First-principles data

crystal & symmetry & system & method & remark & result & measured \\
\hline
tetragonal scheelite BiVO$_{4}$ & - & +3% biaxial strain in the (110) plane, other dimensions held & optB88-vdW & - & ΔE vs. the undeformed cell 18.34 meV atom⁻¹; mean in-plane stress (negative in compression) 6.016 GPa & - \\
Rb$_{4}$Li$_{2}$BiSb & Amm2 & +3% uniaxial strain along [001] & PBEsol & - & lowest ω$_{opt}$(Γ) (< 0 if imaginary) 43.34 cm-1 & - \\
ScPtNiCu & Pmmm & - & mBEEF & - & DOS near E$_{F}$ (about ±0.2 eV) 0.230 states/eV per atom; ⟨v$_{F}$⟩ 4.208 10⁵ m/s & - \\
CaPtGe & Imm2 & - & HSE06 & without LO-TO splitting & top zone-centre optical mode 233 cm-1 & - \\
CaMgRh$_{2}$N$_{2}$ & P4/mmm & - & PET-OMAD-S (machine-learned potential) & - & E$_{form}$ -0.43 eV per atom & - \\
Cd4Zn4S7Se & P3m1 & on the lattice of Mg4Zn4S7Se & MN15 & - & theoretical band gap 3.30 eV & - \\
trigonal BaSi$_{2}$ & - & +1.8% shear strain between [0001] and [1-100] & PET-MAD-S 1.6 (machine-learned potential) & - & lowest ω$_{opt}$(Γ) (< 0 if imaginary) 128.1 cm-1 & - \\
HfFe$_{5}$ & F-43m & at 5 GPa & OFR2 & - & magnetic moment 1.76 μB/atom & - \\
InGeS$_{3}$ & P-31m & - & DD-r²SCANH & - & theoretical minimum vertical band gap 2.534 eV & - \\
Mo$_{2}$CuRh & Pmm2 & - & PET-OMat-S (machine-learned potential) & without LO-TO splitting & top zone-centre optical mode 235 cm-1 & - \\
PbSeS & Pmn2$_{1}$ & - & PBEsol & - & E$_{form}$ -0.25 eV per atom & - \\
ordered Hf$_{0.5}$Zr$_{0.5}$O$_{2}$ & C2/m & - & PET-OMat-S (machine-learned potential) & - & average lattice thermal conductivity at 300 K 10.51 W/m·K; average lattice thermal conductivity of the isotopically pure crystal at 300 K 10.56 W/m·K & - \\
Ba$_{2}$PbGeO$_{6}$ & P2$_{1}$ & - & r2SCAN & - & atomic volume 18.3 Å³ per atom & - \\
In$_{5}$GaP$_{2}$Sb$_{4}$ & Cm & - & PBEsol & - & compression modulus 50 GPa & - \\
KYTe$_{2}$ & R-3m & - & LDA & - & atomic volume 32.6 Å³ per atom & - \\
ordered Cd$_{0.6}$Hg$_{0.4}$S$_{0.8}$Te$_{0.2}$ & Imm2 & - & HISS+SOC & - & theoretical band gap 0.92 eV & - \\
K$_{3}$H$_{2}$F & P-3m1 & - & SevenNet-0 (machine-learned potential) & - & E$_{form}$ -1.02 eV per atom & - \\
NiAs-type TiSe & - & +2% biaxial strain in the (11-20) plane & HSE06 & doubtful & ⟨v$_{F}$⟩ 3.359 10⁵ m/s & - \\
IrRu$_{3}$ & P6$_{3}$/mmc & - & OFR2 & - & DOS near E$_{F}$ (about ±0.4 eV) 0.841 states/eV per atom; ΔE$_{mix}$ vs. P63/mmc Ru and P63/mmc Ir -78.16 meV atom⁻¹ & - \\
Al$_{2}$SiS & I-42d & - & PBEsol & - & E$_{form}$ -0.34 eV per atom & - \\
ScAlO3 & P21/m & - & PBEsol & without LO-TO splitting & top zone-centre optical mode 796 cm-1 & - \\
Al2B2SbAs3 & Cm & - & PBEsol & - & DOS near E$_{F}$ (about ±0.2 eV) 0.111 states/eV per atom & - \\
cubic CdF$_{2}$ & - & - & DD-RSH-CAM & - & theoretical band gap 8.21 eV & band gap = 8.0 eV (cubic fluorite) \\
RbLiO & P4/nmm & - & HSE06 & - & m$_{e}$* 0.52 m_0 & - \\